Simulation summary

| Formula | System | Theory | Remark | Result |
|---|---|---|---|---|
| Zr-doped Zn₂SnO₄ (P₄₁₂₂), 6.25% Zr_Zn, 1.5×10²¹ cm⁻³ | periodic array of neutral dopants, site beside 6 O, at the undoped r2SCAN lattice, site symmetry 2 | r2SCAN meta-GGA | the same calculation in HSE06 missed its lab check; another form is close in energy, and other methods may prefer it | change in the electron optical mass on including SOC (rigid bands of the undoped host filled with as many electrons) 0.0 % |
| Si₃H₈* dissociation to SiH₃SiHSiH₃* + H* on the (111) face of Si-terminated CoSi₂ carrying 3.6 CO per nm² | slab cell with a surface area of 1.12 nm² | harmonic transition-state theory on RPBE//rev-vdW-DF2 | an adsorbed state may be short-lived | log10(k_rev/s⁻¹) at 300 °C, per site at unit coverages 5.0 |
| amorphous multicomponent oxide with In, Ga and Zn cations in a mole ratio of 1:4:1 | O atom (bonded to 3 Ga; 2.73 Å from the defect) at interstitial H (charge -1; as a hydroxyl; nearest metals Ga at 2.4 Å, Ga at 2.4 Å, Ga at 2.5 Å, In at 2.6 Å and Ga at 2.8 Å) | HSE06 on r2SCAN geometries | such values missed their lab check; a learned potential made the glass; metals trap two of the electrons, and in HSE06 such forms are almost never as stable as charge +1; includes a lasting rearrangement of the glass | ¹⁷O quadrupolar coupling constant C_Q 4.99 MHz |
| BAs (F-43m) with 3.12% of the B atoms replaced by Cd (1.1×10²¹ cm⁻³) | regularly spaced neutral dopants, constrained to the pristine r2SCAN cell, no SO coupling | TASK on r2SCAN geometries | the same calculation in HSE06 missed its lab check | calculated bandgap shift upon doping, measured between the host-like band edges -0.297 eV |
| (001)-oriented silicon with a chemisorbed chlorine adlayer (2×1 reconstruction) | reaction P(SiH3)3(g) + Cl* → P(SiH3)2* + SiH3Cl(g) (exchange with a surface group; the two bonds swap partners) at a surface Si atom, A_cell = 2.36 nm² | HSE06-D3(BJ)//r2SCAN+rVV10 | not checked against measurements; includes a rearrangement after desorption | overall activation energy (maximum energy increase from any state to any later state, including desorption) 1.16 eV |
| amorphous SiO2 with 1.4 free OH per nm² | one impact of a neutral 50 eV Ar atom, incident at 55° from the normal, on a line that passes 1.36 Å from O 3.6 Å below the top and 1.60 Å from O 4.2 Å below the top, slab at 0 K, depths below the host's highest atom, negative above it | r2SCAN molecular dynamics | the total energy wasn't well conserved; one trajectory, not a mean; a learned potential made the glass | potential energy gain after 26 fs 0.39 eV; potential energy gain after 30.2 fs 0.38 eV; potential energy gain after 55.5 fs 3.91 eV; potential energy gain after 74.7 fs 20.65 eV; potential energy gain after 85.9 fs 19.98 eV; potential energy gain after 301.3 fs 19.52 eV |
| Al(N(CH₃)₂)2(acac)* → Al(N(CH₃)₂)(acac)* + N(CH₃)₂* on the Al/Ru-terminated RuAl(110) surface | acac: acetylacetonate | r2SCAN+rVV10//rev-vdW-DF2 | the same calculation in rev-vdW-DF2 missed its lab check; the slab's lower magnetic state isn't used | activation energy from the adsorbed reactant 1.00 eV; apparent activation energy relative to the gas-phase reactant -2.36 eV |
| the reaction SiICH3* → CH3* + SiI* on Si-terminated ZrSi2(021) (axes c < a < b) | - | r2SCAN+rVV10//rev-vdW-DF2 | the same calculation in rev-vdW-DF2 missed its lab check | activation energy from the adsorbed reactant 1.45 eV |
| fluorinated monoclinic HfO2(-111), with 18.3 F per nm² | recoil ejection of HfF from the surface, kick along the outward normal to the group HfF as a whole with ligands that it shared with its neighbours, which has 3 Hf-O, 3 Hf-F and 1 F-Hf bonds to the surface and whose Hf lies 2.23 Å below the highest atom, 1.31 nm² cell at 0 K, one trajectory after a recoil of 22.28 eV, the departing fragment being the kicked atoms with any ligands that hung on them, less any that have broken away | r2SCAN molecular dynamics | - | vertical rise of the escaping fragment at 262.76 fs 6.54 Å |
| amorphous Ga-Zn-O with Ga:Zn = 1:5 | O atom (bonded to 1 Ga and 3 Zn at 1.84 to 2.04 Å), undefected host, quenched structure no. 5 | LAK on r2SCAN geometries | such values missed their lab check; a learned potential made the glass | ¹⁷O quadrupolar coupling constant C_Q 2.91 MHz |
| diamond-cubic Ge | monovacancy next to substitutional In, at the measured lattice, charge 0, spin 1/2, about C2h symmetry, nucleus: Ge with 3 Ge at 2.45 to 2.49 Å and 1 In at 2.90 Å, 3.8 Å from the atom with the most spin, mean of 4 alike | HSE06 hybrid DFT | probably depends on the cell's size; sensitive to the k-mesh; rough, as it's sensitive to the k-mesh; the isotropic part lacks core polarization | isotropic ⁷³Ge hyperfine constant -11.9 MHz; ⁷³Ge anisotropic hf coupling A_aniso (A∥ = A_iso + 2A_aniso) -1.79 MHz |
| 4H-SiC(0001) with an adlayer of H | reaction Cl(g) + H* → HCl(g) (abstraction by a radical) at a surface Si atom, A_cell = 0.98 nm² | HSE06-D3(BJ)//r2SCAN+rVV10 with a CCSD(T) cluster correction | r2SCAN+rVV10 missed its lab check on barriers; no saddle was found | overall activation energy (maximum energy increase from any state to any later state, including desorption) 0.15 eV |
| gaseous B(OH)2 | name: dihydroxoboron | binary-encounter-Bethe (BEB) theory on G0W0 levels//ωB97X-D3(BJ) | this method missed its lab check | maximum total electron-impact ionization cross section 5.75 Å² |
| Mn₁ on 3% biaxially strained (tensile) monolayer WS₂ | - | r2SCAN+rVV10 | may depend on the cell and k-mesh; functionals disagree on its spin | nearest-neighbour distance to S at the saddle point for the most facile hop 2.52 Å; Δz from the clean surface's topmost atom, at the saddle point of the hop with the lowest activation energy 1.85 Å; Bader charge at the saddle point of the lowest-barrier hop 0.77 e; abs(μ_spin) on the adatom (Hirshfeld, easiest-hop saddle) 5.52 μB |
| a Si vacancy near the interface of pseudomorphic Si on Si0.75Ge0.25(001) | 7.6 Å into the Si0.75Ge0.25 from interface 1, at a site bonded to 1 Ge + 3 Si | HSE06 hybrid DFT | one site in one model; one charge is only metastable; this method missed its lab check | trap energy E_T − E_v in Si₀.₇₅Ge₀.₂₅ band-edge reference, vertical transition +2 → +1 0.02 eV; relaxation energy after the vertical transition from charge +2 to +1 0.14 eV; trap energy E_T − E_v in Si₀.₇₅Ge₀.₂₅ band-edge reference, vertical transition +1 → +2 -0.23 eV; relaxation energy after the vertical transition from charge +1 to +2 0.11 eV; 1D configuration coordinate offset ΔQ, charge states +2/+1 4.5 amu^½ Å |
| Al (111) surface, no adsorbates | etch step CF4(g) → CF2 (on 1 Al) + 2 F (each on 1 Al) (CF4 breaking its C-F bond), 1.10 nm² slab cell | rev-vdW-DF2//r2SCAN+rVV10 | not checked against measurements | reactant adsorption energy before reaction (negative means binding) -0.13 eV; reaction energy relative to the separated reactants -1.94 eV |
| e + Fe(CO)₃(THF) → Fe(CO)₃⁻ + THF (dissociative attachment, gas phase) | thf: tetrahydrofuran | B2GP-PLYP-D3(BJ)//ωB97X-D3(BJ) | not checked against measurements; spin-contaminated; a ground state's spin is unsure | thermochemical threshold E_th(0 K) -0.85 eV |
| amorphous multicomponent oxide with In, Ga and Zn cations in a mole ratio of 2:1:2 | O atom (bonded to 1 Ga and 2 Zn; to 1 In, 1 Ga and 2 Zn without the defect; 3.36 Å from the defect) at an O vacancy holding two H (charge +2; as one H on metal and a hydroxyl; the missing O was bonded to 2 In and 1 Zn; nearest metals In at 1.8 Å, Zn at 2.5 Å, Zn at 2.7 Å, In at 2.8 Å and Zn at 3.2 Å) | HSE06 on r2SCAN geometries | such values missed their lab check; a learned potential made the glass; the structure isn't a minimum in HSE06; includes a lasting rearrangement of the glass | ¹⁷O quadrupolar coupling constant C_Q 3.44 MHz |
| a-SnO₂ | reaction Sn-O + HBr → Sn-Br + H-O of one molecule with one Sn-O bond, one bond selected for low E_TS, r = 2.23 Å, CN(attacked Sn) = 6 O, CN(leaving O) = 3 Sn, θ(Sn–O–Sn) = 99° and 147° relative to the bond | rev-vdW-DF2 on r2SCAN+rVV10 geometries | the same calculation in r2SCAN+rVV10 missed its lab check on reaction energies; a learned potential made the glass; other bonds change too; the search is unsure in glasses with a metal; the molecule splits at another bond first; the energy may include a settling of the glass | Δ_rE relative to the infinitely separated molecule and glass, negative if exoergic 0.81 eV |
| amorphous In-Ga-O with In:Ga = 1:2 | O vacancy with one H 3.7 Å away (charge 0; as H on metal; the missing O was bonded to 3 Ga; the metals nearest to the vacant site are Ga at 1.8 Å, Ga at 1.9 Å, In at 2.7 Å, Ga at 2.9 Å and Ga at 3.8 Å) | HSE06 on r2SCAN geometries | not checked against measurements; a learned potential made the glass; this form is never the stable one in HSE06 | second-moment width √M_2 of the full In, Ga and H ESR hyperfine envelope 108.4 mT; standard deviation of the full EPR spectrum due to In, Ga and H hyperfine splittings excluding the largest-contributing nucleus 17.1 mT; effective fraction of the ~180-atom cell over which the spin is delocalised (participation ratio) 0.029 |
| amorphous multicomponent oxide with In, Ga and Zn cations in a mole ratio of 2:1:3 | In atom (bonded to 5 O at 2.08 to 2.19 Å), undefected host, quenched structure no. 5 | r2SCAN with semicore states | such values missed their lab check, which had only other elements; a learned potential made the glass | ¹¹⁵In NMR quadrupolar coupling parameter C_Q 188 MHz |
| β-Si₃N₄(0001) terminated with 6.0 NH₂ and 6.0 NH groups per nm² | reaction Cr(CO)6 → Cr(CO)5* + CO (neutral ligand's displacement), in-plane supercell area 1.50 nm² | r2SCAN+rVV10 | - | net charge of the reacting N atom from Bader analysis of the transition state -1.54 e; net charge of the reacting Cr atom from Bader analysis of the transition state 1.27 e; net charge of the reacting C atom from Bader analysis of the transition state 1.14 e |
| gaseous AlMe(nPr) | name: methyl(propyl)aluminium | binary-encounter-Bethe (BEB) theory on G0W0 levels//ωB97X-D3(BJ) | this method missed its lab check | maximum total electron-impact ionization cross section 16.2 Å² |
| interstitial H in amorphous In-Sn-Zn-O with an In:Sn:Zn atomic ratio of 1:1:1 | - | DD-PBE0 | a learned potential made the glass; not checked against measurements; some of its traps are shallow in r2SCAN, and may ionise in a larger cell | transition energy E(+1/-1), standard deviation over sites 0.25 eV; site-to-site variation (standard deviation) of the +1/-1 level, after any energetically favorable hop at each charge 0.27 eV |
| unmodified platinum (111) | ordered monolayer of the carboxylic acid C12H24O3 (R-COOH → RCOO* + ½ H2, R = 11-hydroxyundecyl), 4.28 × 10¹⁴ molecules/cm², 2 per cell | rev-vdW-DF2 | - | tail gauche bond count 0 per cell; average number of bonds formed with the substrate 2 per molecule; mean bonding distance between oxygen in the molecule and platinum in the surface 2.12 Å |
| amorphous In-Ga-Zn oxide (In:Ga:Zn = 2:1:1) | Ga atom (bonded to 5 O; 2.70 Å from the defect) at interstitial H (charge -1; as H on metal; nearest metals In at 1.8 Å, Ga at 1.9 Å, Ga at 2.7 Å, Ga at 3.2 Å and In at 3.2 Å) | LAK on r2SCAN geometries | such values missed their lab check; a learned potential made the glass; the structure isn't a minimum in HSE06; usually not the lowest form at this charge; includes a lasting rearrangement of the glass | ⁷¹Ga quadrupolar coupling constant C_Q 20.7 MHz |
| gas-phase dissociative ionization e⁻ + BPhCl2 → BCl2 + Ph⁺ + 2 e⁻ | - | PBE0-D3(BJ)//ωB97X-D3(BJ) | not checked against measurements | thermochemical threshold E_th(0 K) 13.22 eV |
| amorphous multicomponent oxide with In, Ga and Zn cations in a mole ratio of 4:1:1 | In atom (with a share of the trapped electrons; neighbours O at 2.10, 2.17, 2.24 and 2.29 Å; nearest metal In at 2.92 Å; 1.67 Å from the defect) at an O vacancy with one H 4.1 Å away (charge -1; as H on metal; the missing O was bonded to 3 In and 1 Ga; the metals nearest to the vacant site are In at 1.6 Å, In at 1.7 Å, In at 2.5 Å, In at 3.3 Å and In at 3.4 Å) | LAK on r2SCAN geometries | such values missed their lab check, which had only other elements; a learned potential made the glass; it may ionize in a larger cell; metals trap two of the electrons, and in HSE06 such forms are almost never as stable as charge +1; the sign means little, as η is near 1 | ¹¹⁵In NMR quadrupolar coupling parameter C_Q -255 MHz; EFG tensor asymmetry 0.99 |
| near-interface O interstitial in SiO₂/Si(111) | amorphous SiO₂ layer, 6.2 Å away from interface 1, bonded to 2 silicon atom(s) when the charge is 0 and 2 when it is -2 | HSE06 hybrid DFT | one site in one model; its depth differs with its charge | net spin magnetic moment in charge state -2 0.00 μB; d(O–Si), shortest bond of the O atom, q = -2 1.584 Å; IAO partial charge on O (charge state -2) -0.95 e |
| bare tetragonal SrTiO3(001), TiO2-ended | ordered monolayer of C6H6O (R-OH → RO* + H*, R = phenyl, H* on a surface anion) | BEEF-vdW on rev-vdW-DF2 geometries | this kind of calculation missed its lab check | packing density with the lowest energy per molecule among 2.2, 3.3 and 4.95 2.20 molecules/nm² |
| reaction in water in which H₂O₂ oxidizes the Si–H bond of SiH(SiH₃)₂–H (a molecular model of silicon) | with 2 extra water molecules treated explicitly, 1 mol L⁻¹ etchant, oxidation via a multistep mechanism | r2SCAN-D4/SMD//B3LYP-D4 | this method missed its lab check | ΔG of the reactant complex vs. separated reactants (25 °C) 29.2 kJ mol⁻¹; first transition-state free energy referenced to the reactants at infinite separation (silicon–oxygen bond formation, 25 °C) 113.1 kJ mol⁻¹; free energy of the adduct intermediate relative to the isolated reactants at 25 °C 104.4 kJ mol⁻¹; Gibbs free energy change from the free reactants to the second transition state (H–O bond forms as the Si–H and O–O bonds break) at 25 °C 105.4 kJ mol⁻¹; Gibbs free energy of the product complex relative to the separated reactants at 25 °C -389.1 kJ mol⁻¹ |
| the reaction Ru(CH2C(CH)CH2)(CO)3* → Ru(CO)3* + CH2C(CH)CH2* on Ru(0001) precovered with 12.6 O per nm² | 1.59 nm² cell | optB88-vdW//rev-vdW-DF2 | the same calculation in rev-vdW-DF2 missed its lab check on clean surfaces' barriers; the barrier may be too high, as the path starts above the reactants' lowest state; it binds differently on the clean surface; the clean surface's cell may differ in width; the clean surface's value is doubtful | change in transition-state energy from the clean surface, with both energies relative to the gas 4.66 eV |